Task: estimate the r2SCAN meta-GGA result for MnCu2 (Pbcm, no. 57).
Answer: heat of formation -0.03 eV per atom

Q: What does r2SCAN meta-GGA give for Lu8O11 (P2_12_12_1, no. 19) (no spin)?
A: The heat of formation is -3.69 eV per atom.

Task: estimate the r2SCAN meta-GGA result for Hf3O5 (Cc, no. 9).
Answer: heat of formation -3.50 eV per atom

Task: estimate the r2SCAN meta-GGA result for FeRhAl2 (I4/mmm, no. 139).
Answer: heat of formation -0.68 eV per atom

Task: estimate the r2SCAN+rVV10 result for SbI (P21/m) (no spin).
Answer: heat of formation -0.16 eV per atom

Q: What does r2SCAN meta-GGA give for kagome FeSn (P6/mmm)?
A: The heat of formation is 0.07 eV per atom.

Task: estimate the r2SCAN meta-GGA result for Cs4Bi3O2F15 (Pmm2, no. 25).
Answer: heat of formation -2.27 eV per atom

Task: estimate the r2SCAN+U result for V7O9 (R3c).
Answer: heat of formation -2.35 eV per atom

Q: What does r2SCAN+U+rVV10 give for VMoI6 (P4_2/m, no. 84)?
A: The heat of formation is -0.49 eV per atom.

Q: What does HSE06+D3 give for WOI2 (Pmmn)?
A: The heat of formation is -0.70 eV per atom.

Task: estimate the r2SCAN meta-GGA result for SrZr2N2S2 (Amm2, no. 38).
Answer: heat of formation -2.02 eV per atom

Task: estimate the r2SCAN+rVV10 result for HfCo2Bi (Fm-3m, no. 225).
Answer: heat of formation 0.03 eV per atom

Q: What does r2SCAN+rVV10 give for Ca5Bi6NiO12Cl6 (Amm2)?
A: The heat of formation is -2.10 eV per atom.

Task: estimate the r2SCAN+rVV10 result for MnRh3Sb4 (Pm).
Answer: heat of formation -0.43 eV per atom

Q: What does r2SCAN meta-GGA give for Ca2Cu2Te3 (C2/m, no. 12)?
A: The heat of formation is -1.11 eV per atom.

Task: estimate the HSE06 hybrid DFT result for NaOsSiO5 (C2/c).
Answer: heat of formation -1.90 eV per atom

Task: estimate the r2SCAN meta-GGA result for Nb3Ru5B2 (P4/mbm, no. 127).
Answer: heat of formation -0.52 eV per atom

Q: What does r2SCAN+rVV10 give for RbCuGe2Te3 (P6_3/m, no. 176)?
A: The heat of formation is -0.29 eV per atom.

Task: estimate the r2SCAN meta-GGA result for VCuSi (C2/c).
Answer: heat of formation -0.32 eV per atom

Task: estimate the r2SCAN meta-GGA result for SnV2O6 (P321, no. 150).
Answer: heat of formation -2.26 eV per atom

Task: estimate the r2SCAN meta-GGA result for Mo9Ge (I4_1/a, no. 88).
Answer: heat of formation 0.01 eV per atom

Task: estimate the r2SCAN+rVV10 result for Zn3SnSe5 (C222, no. 21).
Answer: heat of formation -0.68 eV per atom

Q: What does r2SCAN meta-GGA give for CaZnSn2 (Cmcm, no. 63)?
A: The heat of formation is -0.34 eV per atom.

Q: What does r2SCAN+U give for LaMnAlO4 (P1, no. 1)?
A: The heat of formation is -3.15 eV per atom.